[GGA-PBE] monoclinic Sc₄InN₅ (100) (space group No. 12), 9.2 Å film (remark: doubtful: it includes the strain energy of another functional's geometry): surface energy = 3.27 J/m²